First-principles data

crystal; space group; system; functional; remark; result
Fe4Ni3Pt2; No. 44; -; PBEsol; -; "lattice constant a 3.560 Å; cell length b 7.792 Å; unit-cell parameter c 7.780 Å; crystal density 12.15 g/cc; ⟨d_NN⟩ 2.505 Å"
NiAgB2Cl8; P-3m1; -; PBEsol+SOC; -; net magnetic moment μ 0.08 Bohr magnetons per atom
CrRhNi2; F222; +2.4% biaxial strain in the (001) plane; mBEEF; -; net magnetic moment μ 0.26 Bohr magnetons per atom
MnC2N2S2; No. 12; all spins aligned parallel; MGGAC; -; net magnetic moment μ 0.71 Bohr magnetons per atom
MgZnGaAl2; No. 107; -; PET-OMAD-S (machine-learned potential); -; lowest zone-centre optic mode frequency (negative when imaginary) 94.65 cm^-1
SrBi2PbO6; No. 146; -; r2SCAN; -; "crystal density 8.218 g/cc; ⟨d_NN⟩ 2.237 Å; lattice constant a 6.103 Å; unit-cell parameter c 15.20 Å; mean Pb-site bond distance (CN = 6) 2.220 Å"
KCrOsO6; No. 149; -; SCAN; -; maximum site-projected spin moment 2.459 μB
TlScF6; R-3; -; r2SCAN; -; compression modulus 15 GPa
C10H5Cl2NO2; No. 2; -; HSE06+D3; doubtful; CBM effective mass 6.11 m_e
CaPdO3; P63mc; -; AM05; -; harmonic mean of the directional hole effective masses 2.024 m_e
NaMgScI6; No. 149; -; PBEsol; without LO-TO splitting; maximum zone-center phonon frequency (no LO-TO splitting) 246 cm^-1
Ti4NbN5; No. 139; lattice parameters set to Ti4CrN5 values; PBEsol; -; calculated bandgap 0.00 eV